Calculated properties

Crystal	Space group	Case	Functional	Remark	Average of the two in-plane principal stresses (tension taken as positive) [GPa]
Fe1 Mn1 Ni6	No. 123	+0.5% biaxial strain in the (100) plane	PBE	doubtful	1.249
SrPb3	Pm-3m	-1% biaxial strain in the (001) plane	PBEsol	-	-0.585
YTaO4	P21	+2.4% biaxial strain in the (001) plane, other dimensions held	PBE	-	8.672
Se1 Te11	No. 5	+2% biaxial strain in the (001) plane, other dimensions held	PBEsol	-	1.742
Ge1 Si2	No. 12	-4.5% biaxial strain in the (001) plane, other dimensions held	PBEsol	-	-11.99
W4MoN5	P-6m2	+0.8% biaxial strain in the (0001) plane	PBEsol	-	4.729
Ge15Si	P3m1	-1.2% biaxial strain in the (0001) plane	PBE	-	-1.883
Ca1 Co2 O4	No. 63	-2.25% biaxial strain in the (001) plane, other dimensions held	LDA	-	-12.85
cubic Laves phase Au2Pb	-	+2% biaxial strain in the (001) plane	revPBE	-	1.140
Al1 Cu3 In2 O6	No. 12	+3% biaxial strain in the (001) plane	PBEsol	-	7.563
orthorhombic samarium barium copper oxide	-	+2.4% biaxial strain in the (001) plane, other dimensions held	MACE-MPA-0 (machine-learned potential)	-	6.694
monoclinic GaAlO3	-	+1.5% biaxial strain in the (001) plane, other dimensions held	PBEsol	doubtful	6.257